{"formula": "YScAl2O3N2", "sg": "Cmcm", "xc": "DFT (r2SCAN)", "calculated band gap [eV]": 2.15}
{"formula": "indium zirconium nitride (InZr3N5)", "sg": "Cmc21", "xc": "DFT (r2SCAN)", "calculated band gap [eV]": 0.89}
{"formula": "osmium niobium oxide (OsNbO4)", "sg": "P21212", "xc": "DFT (r2SCAN)", "calculated band gap [eV]": 0.42}
{"formula": "rhodium tungsten oxide (Rh2WO6)", "sg": "P42/mnm", "xc": "hybrid DFT (HSE06)", "calculated band gap [eV]": 1.23}
{"formula": "Zr3(P2S6)2S2", "sg": "C2/m", "xc": "hybrid DFT (HSE06)", "calculated band gap [eV]": 1.13}
{"formula": "MnCo3Al3 intermetallic", "sg": "R-3m", "xc": "DFT (r2SCAN)", "calculated band gap [eV]": 0.00}
{"formula": "GdNbSiN4", "sg": "Pna21", "xc": "DFT (r2SCAN)", "calculated band gap [eV]": 2.13}
{"formula": "MgSe", "sg": "F-43m", "xc": "DD-RSH-CAM with spin-orbit coupling", "calculated band gap [eV]": 4.68, "expt.": "MgSe (zinc blende, F-43m): band gap = 4.05 eV (300 K)"}
{"formula": "silver zinc ruthenium oxide (Ag2ZnRuO4)", "sg": "C2/c", "xc": "DFT (r2SCAN)", "calculated band gap [eV]": 0.38}
{"formula": "thallium rhenium chloride (Tl2Re3Cl18)", "sg": "P1", "xc": "hybrid DFT (HSE06)", "calculated band gap [eV]": 1.11}
{"formula": "samarium iron boride (SmFe4B)", "sg": "P6/mmm", "xc": "DFT (r2SCAN)", "remark": "4f levels left out", "calculated band gap [eV]": 0.00}
{"formula": "Ru2IrO7", "sg": "P21/c", "xc": "r2SCAN+rVV10", "calculated band gap [eV]": 0.00}
{"formula": "CaTi5Ag", "sg": "P1", "xc": "DFT (r2SCAN)", "calculated band gap [eV]": 0.00}
{"formula": "gallium titanium sulfide (Ga2TiS5)", "sg": "P21/m", "case": "nonmagnetic calculation", "xc": "r2SCAN+rVV10", "calculated band gap [eV]": 0.06}
{"formula": "Al4O5", "sg": "R-3m", "xc": "DFT (r2SCAN)", "calculated band gap [eV]": 0.00}
{"formula": "gold scandium telluride (AuScTe3)", "sg": "P63/mmc", "xc": "r2SCAN+rVV10", "calculated band gap [eV]": 0.00}